Calculated properties

Ti-O bond breaking by H2O in the water-solvated Ti(OH)3-OTi(OH)3 cluster model of TiO2, microsolvated with 1 extra H2O, in neat H2O, hydrolysis mechanism | LC-ωPBE-D3(BJ)/SMD//B3LYP-D4 (remark: this method missed its lab check; includes the metal's uptake of water; the metal may hold too few waters; forms with a further bridge, which can be much lower, were left out) | Gibbs energy of the reactant complex relative to the separated reactants (25 °C) 12.7 kJ/mol | Gibbs energy of the transition state relative to the separated reactants (Ti-O breaks, 25 °C) 48.4 kJ/mol | Gibbs energy of the product complex relative to the separated reactants (25 °C) 36.5 kJ/mol
aqueous acid–base equilibrium [WO2(C2H4NO2)(C2H5NO2)(OH)] ⇌ H⁺ + [WO3(C2H4NO2)(C2H5NO2)]⁻, ligand, in any protonation state: glycinate | ωB97M-V/C-PCM//B3LYP-D4 with no outer waters and a literature proton hydration energy (remark: the same calculation in ωB97M-V/SMD missed its lab check) | pKa at 25 °C 5.3
solution-phase reaction HBr + Al(OH)2(AsH2)(H2O) → AsH3 + AlBr(OH)2(H2O) (solvent: water), purely implicit solvation in pure water, undissociated molecules at 1 M | PBE0-D3(BJ)/SMD//B3LYP-D4 (remark: checked against only a few measurements) | Gibbs energy of reaction at 25 °C -115.1 kJ/mol
CH2CHCH on the Al/Cu-terminated η2-CuAl(001) surface, with a the longest and b the shortest cell axis | rev-vdW-DF2 (remark: this method missed its lab check) | formation energy (against CH4(g) and H2(g)) 2.65 eV
amorphous In-Ga-Zn-O (In:Ga:Zn = 1:4:1), H on metal at an O vacancy holding two H (charge +2) | HSE06 on r2SCAN geometries (remark: such values missed their lab check, which had only other elements; a learned potential made the glass; some sites aren't minima in HSE06; some sites include a lasting rearrangement of the glass) | size of the quadrupole coupling C_Q of ²H (mean over 9 sites) 0.073 MHz | size of the quadrupole coupling C_Q of ²H (lowest of 9 sites) 0.043 MHz | size of the quadrupole coupling C_Q of ²H (highest of 9 sites) 0.104 MHz | scatter (1σ) of the size of the quadrupole coupling C_Q of ²H (over 9 sites) 0.018 MHz | size of the quadrupole coupling C_Q of ²H (mean over the 3 sites where it's bonded to 1 Ga) 0.076 MHz | size of the quadrupole coupling C_Q of ²H (mean over the 3 sites where it's bonded to 2 Ga) 0.091 MHz
bare GaAs(110), C atom (bonded to 3 H and Al; C-Al 1.95 Å) of intact adsorbed AlMe2Cl, coverage 0.74 per nm² | PBEsol ΔSCF on r2SCAN+rVV10 geometries (remark: its lab check passed, but had no case like this) | core-level C 1s binding energy (from the vacuum level of the adsorbate-free surface, calibrated to one measured line) 288.28 eV
hafnon (hafnium silicate), hafnium-site nickel, spin state with total moment 2 μB for defect charge 0 and 3 μB for defect charge -1 | r²SCAN (remark: one charge would lose its carrier to a band; this method missed its lab check) | transition level above valence band (0/-1) -0.44 eV | transition level below conduction band (0/-1) 6.43 eV
cubic yttrium oxide (Ia-3), oxygen-site fluorine neighboring oxygen-site fluorine, charge -1, spin 1/2, about C1 symmetry, nucleus: Y with 4 O at 2.19 to 2.34 Å and 1 F at 2.34 Å, with the most spin | r2SCAN on HSE06 geometries | net spin on the atom (in its Voronoi cell) 0.197 electrons
restructured clean m-ZrO2(001) after substituting 2 Br for each of 2.8 O atoms per nm², in-plane supercell area: 1.07 nm2 | HSE06//r2SCAN+rVV10 (remark: a rebuilt layer, which a real surface needn't reach) | highest occupied level of the slab's upper half (relative to vacuum) -8.02 eV | lowest unoccupied level of the slab's upper half (relative to vacuum) -3.62 eV
hydroxylated α-Al2O3(0001), with 15.3 bridging OH per nm², O atom (in C5O5W; bonded to C; 5.6 Å above the adsorbate-free surface's top heavy atom) of the adsorbed product of the step W(CO)6 → W(CO)5* + CO, coverage 0.73 per nm² | PBEsol ΔSCF on r2SCAN+rVV10 geometries (remark: its lab check passed, but had no case like this; the product may have lower forms) | core-level O 1s binding energy (from the vacuum level of the adsorbate-free surface, calibrated to one measured line) 536.93 eV | core-level O 1s binding-energy shift (relative to the substrate's own line) 2.59 eV
reaction Rh(Cp)* → Rh(cyclo[CCHCHCHCH])* + H* on Al/Rh-terminated RhAl(110) precovered with 3.0 Cl per nm², periodic surface cell of 1.01 square nanometres | RPBE//rev-vdW-DF2 | activation barrier from the adsorbed reactant 1.61 eV | reverse activation barrier from the separately adsorbed products 0.74 eV
amorphous gallium-zinc oxide (5:1 Ga:Zn), O atom (bonded to 3 Ga; 2.70 Å from the defect) at an O vacancy (charge +2; the missing O was bonded to 3 Ga; nearest metals Ga at 2.6 Å, Ga at 2.7 Å, Ga at 2.8 Å, Ga at 3.0 Å and Ga at 3.4 Å) | r²SCAN (remark: such values missed their lab check; a learned potential made the glass) | quadrupole coupling C_Q of ¹⁷O 4.80 MHz | field-gradient asymmetry η 0.35
monoclinic hafnium oxide, oxygen-site selenium, charge +3, spin 1/2, on the O site with 3 Hf at a mean 2.08 Å, about C1 symmetry, nucleus: O with 3 Hf at 2.07 to 2.16 Å, 2.53 Å from the atom with the most spin | r2SCAN on HSE06 geometries (remark: this charge is never the stable one; in a test radical the isotropic part was over 25% off the all-electron value) | isotropic ¹⁷O hyperfine coupling a -40.8 MHz | axial ¹⁷O hyperfine coupling b (A∥ = a + 2b) -18.7 MHz
IrCp(CO)2 adsorbed on Ir(211) precovered with 7.7 NH per nm², periodic surface cell of 1.82 square nanometres | RPBE//rev-vdW-DF2 (remark: the same calculation in rev-vdW-DF2 missed its lab check on clean surfaces) | adsorption energy (negative if bound) -0.18 eV
GaN(10-10), with one NH2 on each top Ga and one H on each top N, etch step *Ga + *NH2 + HF(g) → *Ga-F + NH3(g) (HF turning NH2 into NH3; once the site has reacted with 1 HF), 0.99 nm² cell | rev-vdW-DF2//r2SCAN+rVV10 (remark: not checked against measurements; a barrierless path may exist; a higher saddle may lie on the way; a lower path may exist; the saddle covers only a later part of the step; the saddle covers only part of the step; the saddle may be that of another motion) | reverse barrier (from the adsorbed products) 1.20 eV
clean β-Ga2O3(010) surface, surface Ga atom (bonded to 3 O, and to O of the adsorbate; 0.1 Å below the adsorbate-free surface's top heavy atom) beside intact adsorbed EtOH, θ = 0.73 nm⁻² | r2SCAN+rVV10 (remark: the surface is metastable, as it has a lower form) | shortest bond length Ga-O 1.77 Å | longest bond length Ga-O 1.86 Å | bond length Ga-O (to the adsorbate) 1.94 Å